Computed values

When a (100) slab of orthorhombic ZnGeN$_2$ (d$_{slab}$ = 8.1 Å) is calculated with HSE06@PBE, the electron affinity χ is 4.05 eV.

When tetragonal Cr1 Mo1 O6 Sr2 in P4/mmm is calculated with DFT (LDA) (remark: not the ground state), the net magnetization is 0.19 μ_B/atom.

When trigonal Cd1 Pb1 S1 Se1 in P3m1 is calculated with rVV10, the CBM effective mass is 0.27 mₑ.

When In2AsN in P-4m2 is calculated with DFT-PBE, the InN–InAs mixing energy (F$\bar{4}$3m endmembers as reference) is 198.0 meV/atom.